HSE06 on r2SCAN geometries predicts that a Zn atom (bonded to 4 O; 2.91 Å from the defect) at interstitial H (charge -1; as H on metal; nearest metals Zn at 1.7 Å, Zn at 1.8 Å, Zn at 2.9 Å, In at 3.0 Å and Ga at 3.6 Å) in low-density amorphous InGaZnO₄ (5.24 g/cm³) (remark: such values missed their lab check; a learned potential made the glass; usually not the lowest form at this charge; includes a lasting rearrangement of the glass) has a ⁶⁷Zn quadrupole coupling constant (C_Q) of 24.1 MHz.